First-principles data

| Formula | System | Functional | Remark | Energy of the initial state relative to the neutral site alone and HCl in the gas [eV] | Energy of the transition state relative to the neutral site alone and HCl in the gas [eV] | Energy of the final state relative to the neutral site alone and HCl in the gas [eV] |
|---|---|---|---|---|---|---|
| O-vacancy defect near the interface of an amorphous SiO₂ film on amorphous InGaZnO₄ (model #2) | 5.4 Å into the amorphous SiO2 from interface 1, total charge 0, reaction: Si-Si + HCl → Si-Cl + H-Si | hybrid DFT (HSE06) | one path at one site in one model; may include a change elsewhere in the stack; not checked against measurements | 0.13 | 1.89 | 0.40 |